Computed values

Formula, Space group, Case, Theory, Result, experimental value
orthorhombic titanium vanadium oxide Ti3VO8(101) slab, C222, -, r2SCAN+U, ΔE_H* (anion site) -0.92 eV, -
AgRe8Te8Se8Cl31, P1, -, HSE06+D3, E_form -0.64 eV atom⁻¹, -
foordite SnNb2O6, -, -, HSE06, "computed smallest direct band-gap energy Eg,dir 2.63 eV", -
cubic Ca3Y2Si3O12, Ia-3d, -, HSE06, computed electronic band gap 5.67 eV, -
tetragonal manganese iron chromium nitride Mn5FeCr6N12, P4/mmm, -, r²SCAN, calculated density 6.20 g/cm^3; energy relative to competing phases 27 meV/atom; atomization energy per atom 4.80 eV atom⁻¹; DOS at EF 0.18 per eV per atom, -
Ni6IrCu, Cmmm, -, r²SCAN, calculated density 11.28 g/cm^3; energy relative to competing phases 23 meV/atom; atomization energy per atom 4.85 eV atom⁻¹; DOS at EF 1.04 per eV per atom, -
NaCdIn3(P2S6)3, R3, -, r2SCAN+rVV10, shear modulus G 13 GPa; Young's modulus 33 GPa, -
monoclinic lithium ruthenium oxide LiRuO3, C2/m, -, r²SCAN, E_form -1.46 eV atom⁻¹, -
triclinic zirconium niobium chloride ZrNb2Cl6, P-1, -, G0W0 with spin-orbit coupling, computed electronic band gap 1.89 eV, -
orthorhombic La2Pt intermetallic, Pnma, -, r²SCAN, max. atomic moment 0.04 Bohr magnetons; magnetization 0.03 T; Fermi-level spin polarization magnitude 2 %, -
trigonal cobalt gallium germanide Co8Ga7Ge5, P3m1, -, r²SCAN, mean atomic volume 13.3 Å3/atom, -
trigonal potassium scandium magnesium boride KSc9Mg9B30, P31m, -, LDA, calculated density 2.79 g/cm^3; energy relative to competing phases 30 meV/atom; DOS at EF 0.24 per eV per atom, -
triclinic Cs2Ge2SiO7, P1, -, r2SCAN+rVV10, magnetization M 0.00 μB per atom, -
monoclinic Y2Ti(AsF6)4F6(001) slab, C2/m, -, r²SCAN, ionization energy 10.94 eV, -
TlTa6S4, Pmc21, -, r²SCAN, mean atomic volume 21.2 Å3/atom, -
cubic LiThCu4 intermetallic, F-43m, -, r²SCAN, shear modulus G 38 GPa; Young's modulus 102 GPa, -
chalcopyrite CdSiP2, -, -, HSE06, mean atomic volume 21.2 Å3/atom, -
monoclinic MgGeV2O8, C2/m, -, HSE06, "computed smallest direct band-gap energy Eg,dir 3.59 eV; calculated density 3.86 g/cm^3; energy relative to competing phases 73 meV/atom", -
tetragonal NaBa2La2Zn12 intermetallic, I4/mmm, -, r²SCAN, Wulff-averaged surface energy 0.48 J m-2; dominant facet family's share of the equilibrium crystal shape (ECS) area 60 %; Wulff shape flatness 3.03; elongation of the Wulff shape 1; equilibrium crystal shape (ECS) sphericity Ψ 0.76; 5 nm particle formation energy -0.178 eV atom⁻¹, -
tetragonal Ba2SrTa2O5N2, I4/mmm, -, r²SCAN, shear modulus G 75 GPa; Young's modulus 189 GPa, -
hexagonal calcium silver phosphide CaAgP, P63/mmc, -, PBEsol, E_form -0.78 eV atom⁻¹, -
trigonal Mg2Ga4O2S5Cl2, P-3m1, -, HSE06, "computed smallest direct band-gap energy Eg,dir 1.86 eV", -
Ca3CdO4, P4/mmm, -, r2SCAN+rVV10, mean atomic volume 13.4 Å3/atom, -
CdAl2O4, Pnma, interstitial F, "the study of a defect (r2SCAN, against HSE06's band edges)", "defect formation energy (DFE) with EF at the center of the band gap, under defect-favoring growth conditions 4.26 eV; formation energy of interstitial F at mid-gap, referenced to elemental F 1.22 eV", -
cubic scandium magnesium nitride Sc3MgN, Pm-3m, -, r²SCAN, shear modulus G 61 GPa; Young's modulus 152 GPa, -
hexagonal aluminum vanadium oxide AlV3O9, P-6c2, -, r2SCAN+U, calculated density 2.52 g/cm^3, -
NaLi3Mg4Sb4, P-43m, interstitial H, r2SCAN+rVV10, H–host binding energy for a single guest atom -1.51 eV; relaxation volume of one H interstitial 11.7 Å^3; change in total cell magnetisation on addition of one hydrogen atom 0.89 Bohr magnetons, -
trigonal ordered TaSe0.25S1.75(0001) slab, P-3m1, -, r2SCAN+rVV10, vacuum work function 6.00 eV, -
tetragonal Ra4GeTe2, I-42d, -, HSE06, "computed smallest direct band-gap energy Eg,dir 0.93 eV; computed SOC-corrected band gap 0.89 eV", -
cubic LiPtIn2 intermetallic, Fm-3m, -, r2SCAN+rVV10, incompressibility 107 GPa, -
hexagonal calcium oxide CaO, P63/mmc, -, r²SCAN, incompressibility 115 GPa, "CaO (halite, Fm-3m): bulk modulus = 111 GPa (static compression)"
trigonal PtGe2Te2I2Cl2(0001) slab, P-3m1, -, r2SCAN+D4, ionization energy 4.32 eV, -